With r2SCAN+rVV10, we obtain for an antiparallel PtSe₂ homobilayer with an interlayer registry midway between AbC AcB and AbC BaC (biaxially strained by -4%, stacking written from the bottom layer up, anion sites capitalized) (remark: not checked against measurements) a relative energy ΔE (reference: AbC AcB stacking) of 17.54 meV per unit cell and an interlayer separation measured between the facing planes of atoms of 3.272 Å.
Calculations on the ZrSe₂/ZrSe₂ bilayer in AbC CbA registry with the top layer rotated in plane by 180° (biaxially strained by +2%, stacking written from the bottom layer up, anion sites capitalized) with LDA (remark: not checked against measurements) yield a relative energy ΔE (reference: AbC AcB stacking) of 56.41 meV per unit cell and an interlayer separation measured between the facing planes of atoms of 3.434 Å.